{"compound": "bare hexagonal La2O3(0001)", "system": "surface O atom (bonded to 3 La, and to Hf of the adsorbate; 0.5 Å above the adsorbate-free surface's top heavy atom) beside the adsorbed product of the step Hf(NMe2)4 → Hf(NMe2)3* + NMe2*, coverage 0.83 per nm²", "method": "r²SCAN ΔSCF on r²SCAN+rVV10 geometries", "remark": "its lab check passed, but had no case like this; the substrate's O line converged slowly; the product may have lower forms; a little less sure, as it converged slowly", "core-level O 1s binding-energy shift (relative to the substrate's own line) [eV]": 0.26, "final-state (screening) part of the O 1s shift (relative to the substrate's own line) [eV]": 0.16}